Calculated properties

According to DFT (r2SCAN), Nb5Ge3 (I4/mcm) has a net magnetic moment of 0.00 μB/atom.
At the DFT (r2SCAN) level, LiY2Sn6 (Cmmm) shows a net magnetic moment of 0.00 μB/atom.
At the optB86b-vdW level, TaWS4 (P-6m2) shows a net magnetic moment of 0.00 μB/atom.
At the DFT (r2SCAN) level, La3Cu4As4O2 (I4/mmm) shows a net magnetic moment of 0.00 μB/atom.
At the r2SCAN+U level, CaZnFe2Ti4O12 (Immm) (remark: the magnetic order is undecided) shows a net magnetic moment of 0.40 μB/atom.
At the hybrid DFT (HSE06) level, ordered In0.5Al0.5BO3 (R-3) shows a net magnetic moment of 0.00 μB/atom.
At the DFT (r2SCAN) level, CuAs3 (Pmmn) shows a net magnetic moment of 0.00 μB/atom.
At the hybrid DFT (HSE06) level, RbLaS4 (P4/nbm) shows a net magnetic moment of 0.00 μB/atom.
According to DFT (r2SCAN), Hf3PdC (Cmcm) has a net magnetic moment of 0.00 μB/atom.
According to hybrid DFT (HSE06), ZrAuIn (F-43m) has a net magnetic moment of 0.00 μB/atom.
According to r2SCAN+U, NaCrF4 (P21/c) has a net magnetic moment of 0.00 μB/atom.
According to DFT (r2SCAN), MgPd6Tl (Fm-3m) has a net magnetic moment of 0.00 μB/atom.